LAK on r2SCAN geometries predicts that an O atom (bonded to 2 In and 1 Ga at 1.86 to 2.10 Å) in low-density a-InGaZnO4 (ρ = 5.53 g/cm³) (pristine, quenched model 6) (remark: such values missed their lab check; a learned potential made the glass) has a ¹⁷O NMR quadrupolar coupling parameter C_Q of 4.40 MHz.